r²SCAN+rVV10 predicts that Al₇Cr₃Te₁₄ [P3̄, no. 147] has an exfoliation energy of 15.2 meV/Å².

r²SCAN+rVV10 gives NaSnN [P6₃mc, no. 186] an exfoliation energy of 111.7 meV/Å² and an exfoliation energy without the dispersion term of 93.3 meV/Å².

r²SCAN+rVV10 gives Pb₂Bi₂Cu₂O₄TeSe [P4mm, no. 99] an exfoliation energy of 26.1 meV/Å², a depth of a free layer's highest filled level below the vacuum's of 2.44 eV, a net moment of a free layer of 0 μB per nm², a theoretical excess of a free layer's least direct gap over its band gap of 0.38 eV and a theoretical excess of a free layer's band gap over the crystal's of 0.17 eV.

r²SCAN+rVV10 predicts that SnTe [Cmcm, no. 63] has an exfoliation energy of 27.3 meV/Å² and an exfoliation energy without the dispersion term of 11.1 meV/Å².

r²SCAN+rVV10 gives Ta₇S₁₂ [C2/m, no. 12] an exfoliation energy of 27.1 meV/Å² and an exfoliation energy without the dispersion term of 5.7 meV/Å².

r²SCAN+D4 gives Te₆S₃O₂₀ [Pm, no. 6] an exfoliation energy of 39.2 meV/Å² and an exfoliation energy without the dispersion term of 26.9 meV/Å².